With TM, we obtain for As incorporated on the N sublattice (site 3 of 4) in InGaN₂ (space group No. 7) (1 out of 16) (remark: doubtful: it includes the strain energy of another functional's geometry) a substitution energy E_sub of 1.5 eV.

With r²SCAN, we obtain for Ca₄Zn₃In (space group No. 69) a calculated electronic band gap of 0.0 eV.

Calculations on the (001) surface of CuZn2P2O8 (space group P-1) (18.4 Å film) with HSE yield a nearest-neighbor distance averaged over all atoms of 1.628 Å, a film thickness t from the outermost nuclear positions of 16.87 Å and a shortest interatomic contact of 1.514 Å.

With r2SCAN-L, we obtain for Ti incorporated on the Zr sublattice in Rb₂Ag₂ZrS₂Se₂ (space group No. 5) (1 out of 4) (remark: doubtful: it includes the strain energy of another functional's geometry) a substitution energy E_sub of 0.4 eV.

Calculations on the (100) surface of Cs2AuBr7 (space group I4/mmm) (8.0 Å film) with BLYP (remark: doubtful: it includes the strain energy of another functional's geometry) yield a surface energy of 0.1 J/m^2.

Calculations on a neutral V vacancy in TiNbV (space group P4/nmm) (24-atom cell) with HSE yield a DOS near EF (about ±0.4 eV) of 1.026 states/eV per atom.

Calculations on Sn incorporated on the Mg sublattice (site 1 of 2) in Ba₅SrMg₄ (space group No. 123) (1 out of 16) with r²SCAN (remark: doubtful) yield a lattice parameter c of 23.84 Å.

With LDA, we obtain for a (010) film of Au₃In₅Sn (~14 Å thick ({110} of the parent cubic lattice), outermost In replaced by Al) a DOS near EF (about ±0.2 eV) of 0.403 states/eV per atom.

With GGA-PBEsol, we obtain for the (110) surface of Pt₂Ni₃ (space group No. 139) (3.8 Å thin film) a DOS near EF (about ±0.2 eV) of 1.760 states/eV per atom, a DOS spin polarization near EF of -50.27 % and a largest local spin magnetic moment μ_spin of 0.772 μ_B.

With GGA-PBEsol, we obtain for LaYCo₂ (space group No. 5) (remark: doubtful: it relaxed to a cell whose proportions differ from the given one's by over 8%) a DOS near EF (about ±0.4 eV) of 1.184 states/eV per atom.

With r2SCAN+rVV10, we obtain for P incorporated on the O sublattice (site 2 of 2) in Ta₂VO₆ (space group No. 136) (1 out of 24) (remark: not the ground state) a total spin moment per cell of 11 μ_B and a largest local spin magnetic moment μ_spin of 2.160 μ_B.

Calculations on the (110) surface of Hg₂SeTe (space group No. 31) (12.0 Å thin film) with TASK yield an EA of 3.8 eV.

With LDA, we obtain for the (112̄0) surface of Pd₂CuAl₃ (space group No. 164) (6.4 Å thin film) (remark: doubtful: it includes the strain energy of another functional's geometry) a surface energy of 1.5 J/m^2.

With r2SCAN+rVV10, we obtain for the (110) surface of MgCdS₂ (space group No. 26) (14.1 Å thin film) an EA of 3.8 eV.

Calculations on Ba₄GaGe₇ (space group No. 187) with MACE-MPA-0 (machine-learned potential) yield a cell volume per atom of 29 A^3/atom.

Calculations on a neutral Yb antisite on the In site in Yb₂Pd₂In (space group No. 127) (40-atom simulation cell) with r²SCAN yield an avg. 1NN radial relaxation around the defect (+ outward, − inward) of 0.033 Å and a maximum host-atom displacement of 0.174 Å.